First-principles data

decomposition of SiI2CH3* into CH3* + SiI2* on the Si-terminated (021) facet of TiSi2 in the C49 structure (cell axes a < c < b) by harmonic transition-state theory on RPBE//rev-vdW-DF2 (remark: an adsorbate has partly split; further bonds break past the saddle) => log10 of the backward rate constant in s⁻¹ (300 °C, per site at unit coverages) -2.8
reaction H2O* + O* → 2 OH* on Mo/Si-terminated tetragonal MoSi2(110) by harmonic transition-state theory on RPBE//rev-vdW-DF2 => log10 of the backward rate constant in s⁻¹ (300 °C, per site at unit coverages) 11.8
dissociation of adsorbed Al(CH3)3Cl into adsorbed Al(CH3)3 and Cl on Rh(111) by harmonic transition-state theory on r2SCAN+rVV10//rev-vdW-DF2 (remark: the same calculation in rev-vdW-DF2 missed its lab check on barriers; an earlier saddle may be higher; the saddle is mainly another motion than the bond's breaking; the slab's lower magnetic state isn't used; further bonds break past the saddle) => log10 of the backward rate constant in s⁻¹ (300 °C, per site at unit coverages) -2.7
reaction Co(CH3N(CH3)CH2CHN(CH3)CH3)* → Co* + CH3N(CH3)CH2CHN(CH3)CH3* on Al/Co-terminated CoAl(110) by harmonic transition-state theory on rev-vdW-DF2 (remark: this method missed its lab check on barriers; the program warned about an electronic state) => log10 of the backward rate constant in s⁻¹ (300 °C, per site at unit coverages) 2.2
dissociation of adsorbed RuO(CH2CHCHCH2) into adsorbed Ru(CH2CHCHCH2) and O on Ru(10-15) by harmonic transition-state theory on rev-vdW-DF2 (remark: this method missed its lab check on barriers) => log10 of the backward rate constant in s⁻¹ (300 °C, per site at unit coverages) 6.0
reaction Al(C2H5)3Cl* + TaCl4* → Al(C2H5)2Cl* + Ta(C2H5)Cl4* on the Al-terminated Al3Ta(110) surface by harmonic transition-state theory on rev-vdW-DF2 (remark: this method missed its lab check on barriers; the surface itself rearranges) => log10 of the backward rate constant in s⁻¹ (300 °C, per site at unit coverages) 0.5
the reaction MoOCl4* + B* → MoOCl3* + BCl* on Mo(110) precovered with 23.2 B per nm², 1.12 nm² cell by harmonic transition-state theory on optB88-vdW//rev-vdW-DF2 (remark: the same calculation in rev-vdW-DF2 missed its lab check on clean surfaces' barriers; the barrier may be too high, as the path starts above the reactants' lowest state; DFT didn't follow the whole path) => log10 of the backward rate constant in s⁻¹ (300 °C, per site at unit coverages) -9.2
splitting of surface-bound Mo(NH2)Cl2 into surface-bound Mo(NH2)Cl and one chlorine adatom on the (001) face of beta-Mo2N terminated by molybdenum and nitrogen by harmonic transition-state theory on rev-vdW-DF2 (remark: this method missed its lab check on barriers; the program warned about an electronic state) => log10 of the backward rate constant in s⁻¹ (300 °C, per site at unit coverages) 10.1
reaction SiClI3* → SiClI2* + I* on Si-terminated ZrSi2(021) (axes c < a < b) by harmonic transition-state theory on RPBE//rev-vdW-DF2 (remark: the path may rise further; only an estimate, as no saddle converged) => log10 of the backward rate constant in s⁻¹ (300 °C, per site at unit coverages) -1.6, log10 of the reaction probability per collision from the gas (300 °C) -9.6
the reaction Al(CH3)2* + RuF5* → Al(CH3)2F* + RuF4* on Al-terminated RuAl(100) by harmonic transition-state theory on optB88-vdW//rev-vdW-DF2 (remark: the same calculation in rev-vdW-DF2 missed its lab check on barriers) => log10 of the backward rate constant in s⁻¹ (300 °C, per site at unit coverages) -12.1
*WBr5 + *SiI3 → *WBr4 + *SiBrI3 on Si-terminated tetragonal-phase WSi2(112) by harmonic transition-state theory on r2SCAN+rVV10//rev-vdW-DF2 (remark: the same calculation in rev-vdW-DF2 missed its lab check on barriers; the surface itself rearranges; an adsorbate has partly split; only an estimate, as no saddle converged) => log10 of the backward rate constant in s⁻¹ (300 °C, per site at unit coverages) 2.4
the reaction Cl2* → 2 Cl* on Si-terminated CoSi2(111) by harmonic transition-state theory on r2SCAN+rVV10//rev-vdW-DF2 (remark: the same calculation in rev-vdW-DF2 missed its lab check on barriers; no saddle, as the path falls straight to the products; a reactant or product has no intact minimum) => log10 of the backward rate constant in s⁻¹ (300 °C, per site at unit coverages) -18.2